{"compound": "Hg₂TeO₃", "space_group": "Pma2, #28", "method": "MACE-MPA-0+D3(BJ) (machine-learned potential)", "formation enthalpy [eV atom⁻¹]": -0.77}
{"compound": "PtCo3Si4", "space_group": "Pm", "method": "DFT (PBE)", "V/N [A^3/atom]": 12.6}
{"compound": "WMoO₆", "space_group": "P4mm, #99", "system": "(001) biaxial strain, ε∥ = -1.5%, ε⊥ = 0", "method": "PET-MAD-S 1.6 (machine-learned potential)", "remark": "without LO-TO splitting", "maximum zone-center phonon frequency (no LO-TO splitting) [cm^-1]": 1049}
{"compound": "rock-salt MnTe", "space_group": "Fm-3m", "experimental value": "MnTe (NiAs type, P63/mmc): ordered moment = 5 μB (for Mn)", "method": "DFT (PBEsol)", "remark": "not the ground state", "DOS within ~0.2 eV of EF [states/eV per atom]": 0.699, "average vF [10⁵ m/s]": 5.444, "spin polarization ratio near the Fermi energy [%]": -31.55, "largest single-site spin moment (m_max) [μB]": 3.993}
{"compound": "Ag2In", "space_group": "P63/mmc", "system": "at 2.5 GPa", "method": "optB88-vdW", "DOS within ~0.2 eV of EF [states/eV per atom]": 0.255}
{"compound": "Al₃GaS₆", "space_group": "R3, #146", "system": "ε_[0001] = +2.25%, uniaxial", "method": "WC", "V/N [A^3/atom]": 17.9}
{"compound": "Ga₂O₃", "space_group": "Pbcn, #60", "experimental value": "Ga2O3 (β, C2/m): smallest direct gap = 4.9 eV (ARPES)", "method": "HSE06+D3(BJ)-ATM", "calculated smallest direct gap [eV]": 4.378}
{"compound": "BiSb", "space_group": "P4/mmm", "system": "started as Pm", "method": "r2SCAN meta-GGA", "V/N [A^3/atom]": 32.1}